Formula	Symmetry	System	Method	Result
CaMnIrP2	I-4m2	193Ir Mössbauer spectrum	DFT (r2SCAN)	quadrupole splitting (QS) at the Ir site 1.17 mm/s; V_zz at the Ir nucleus 7.61 ×10²¹ V/m²; EFG asymmetry parameter η at the Ir site 0.08
La2RuIrIn4	Amm2	193Ir Mössbauer spectrum	DFT (r2SCAN)	quadrupole splitting (QS) at the Ir site 5.96 mm/s; V_zz at the Ir nucleus 38.6 ×10²¹ V/m²; EFG asymmetry parameter η at the Ir site 0.10
Ag2Au2Bi	C2/m	197Au Mössbauer spectrum	DFT (r2SCAN)	quadrupole splitting (QS) at the Au site -0.47 mm/s; V_zz at the Au nucleus -4.46 ×10²¹ V/m²; EFG asymmetry parameter η at the Au site 0.04
Ba2Pd6AuB	R-3m	197Au Mössbauer spectrum	DFT (r2SCAN)	quadrupole splitting (QS) at the Au site -3.93 mm/s; V_zz at the Au nucleus -37.1 ×10²¹ V/m²; EFG asymmetry parameter η at the Au site 0.00
LaNi3Ir2	Cmmm	193Ir Mössbauer spectrum	DFT (r2SCAN)	quadrupole splitting (QS) at the Ir site -3.63 mm/s; V_zz at the Ir nucleus -22.8 ×10²¹ V/m²; EFG asymmetry parameter η at the Ir site 0.44
Bi3AuO6	Cmc2_1	197Au Mössbauer spectrum	DFT (r2SCAN)	quadrupole splitting (QS) at the Au site 2.06 mm/s; V_zz at the Au nucleus 19.2 ×10²¹ V/m²; EFG asymmetry parameter η at the Au site 0.28
AuZn3	P63/mmc	197Au Mössbauer spectrum	DFT (r2SCAN)	quadrupole splitting (QS) at the Au site -0.18 mm/s
Ba2AuIn	P4/mmm	197Au Mössbauer spectrum	DFT (r2SCAN)	quadrupole splitting (QS) at the Au site -0.50 mm/s; V_zz at the Au nucleus -4.75 ×10²¹ V/m²; EFG asymmetry parameter η at the Au site 0.00
IrAuB	Fddd	193Ir Mössbauer spectrum	DFT (r2SCAN)	quadrupole splitting (QS) at the Ir site 0.83 mm/s; V_zz at the Ir nucleus 5.32 ×10²¹ V/m²; EFG asymmetry parameter η at the Ir site 0.33
AuSb3	Cmmm	197Au Mössbauer spectrum	r²SCAN+rVV10	quadrupole splitting (QS) at the Au site -0.49 mm/s; V_zz at the Au nucleus -4.08 ×10²¹ V/m²; EFG asymmetry parameter η at the Au site 0.91
Ca3Pd2Au2Ge4	Immm	197Au Mössbauer spectrum	DFT (r2SCAN)	quadrupole splitting (QS) at the Au site 3.75 mm/s; V_zz at the Au nucleus 34.9 ×10²¹ V/m²; EFG asymmetry parameter η at the Au site 0.30
Co5Ir4	I4/mmm	193Ir Mössbauer spectrum	DFT (r2SCAN)	quadrupole splitting (QS) at the Ir site -0.27 mm/s; V_zz at the Ir nucleus -1.66 ×10²¹ V/m²; EFG asymmetry parameter η at the Ir site 0.50